formula; symmetry; functional; result; experiment
Tl2S; P-3m1; HSE06 hybrid DFT; theoretical band gap Eg 0.0 eV; Tl2S (R-3): band gap 1.2 eV
cubic NOPF₆; Pa3̄; r2SCAN+rVV10; bulk modulus B 29 GPa; -